Calculated properties

Task: estimate the r2SCAN+rVV10 result for an N atom (in C10H26MoN3O; bonded to C and Mo) of the adsorbed product of the step O-Mo(NtBu)2(NMe2)* + H2O → O-Mo(NtBu)(NHtBu)(NMe2)(OH)* (earlier: Mo(NtBu)2(NMe2)2 binds at O-H and loses NMe2 as HNMe2) on α-cristobalite SiO2(101) with 4.9 single silanols per nm² (coverage 0.61 per nm²) (remark: the product may have lower forms).
Answer: nitrogen–carbon bond length 1.44 angstrom, nitrogen–molybdenum bond length 1.73 angstrom and height z (z = 0 at the top heavy atom of the adsorbate-free surface) 2.3 angstrom